Computed values

formula, system, theory, remark, ¹H Fermi contact hyperfine coupling [MHz], principal hyperfine parameter Aii of ¹H (smallest in magnitude) [MHz], ¹H hyperfine coupling tensor principal component (intermediate in magnitude) [MHz], principal value of A(¹H) with the largest magnitude [MHz]
amorphous ternary oxide containing gallium and zinc in a mole ratio of 5 to 1, "H atom (neighbours Ga at 1.57 Å (which has 3 O); nearest O at 2.26 and 2.42 Å) at an O vacancy holding one H (charge 0; as H on metal; the missing O was bonded to 2 Ga and 1 Zn; nearest metals Ga at 1.7 Å, Ga at 1.8 Å, Zn at 2.4 Å, Ga at 2.9 Å and Ga at 3.1 Å)", r²SCAN, not checked against measurements; a learned potential made the glass; this form is never the stable one in HSE06, 4.3, 2.4, 2.9, 7.5
underdense amorphous InGaZnO₄ of density 5.53 g/cm³, "H atom (neighbours Zn at 1.79 Å (which has 5 O), Zn at 1.82 Å (3 O); nearest O at 2.31 and 2.51 Å) at interstitial H (charge 0; as H on metal; nearest metals Zn at 1.8 Å, Zn at 1.8 Å, Zn at 2.8 Å, Ga at 3.1 Å and Ga at 3.1 Å)", r²SCAN, a learned potential made the glass; the structure isn't a minimum in HSE06; this form is never the stable one in HSE06, 693, 691, 692, 696
amorphous ternary oxide containing indium and gallium in a mole ratio of 1 to 5, "H atom (neighbours Ga at 1.65 Å (which has 4 O), Ga at 2.05 Å (5 O); nearest O at 2.52 and 2.62 Å) at an O vacancy holding one H (charge 0; as H on metal; the missing O was bonded to 3 Ga; nearest metals Ga at 1.8 Å, Ga at 2.0 Å, Ga at 2.7 Å, Ga at 3.1 Å and Ga at 3.4 Å)", LAK on r2SCAN geometries, not checked against measurements; a learned potential made the glass; this form is never the stable one in HSE06, 6.6, 5.5, 5.9, 8.3
amorphous Ga-Zn oxide (Ga:Zn = 2:1), "H atom (neighbours Ga at 1.63 Å (which has 3 O), Ga at 1.84 Å (3 O); nearest O at 2.65 and 2.76 Å) at an O vacancy holding one H (charge 0; as H on metal; the missing O was bonded to 3 Ga; nearest metals Ga at 1.6 Å, Ga at 1.9 Å, Ga at 2.1 Å, Ga at 3.6 Å and Ga at 3.6 Å)", LAK on r2SCAN geometries, not checked against measurements; a learned potential made the glass; this form is never the stable one in HSE06, 116, 106, 109, 134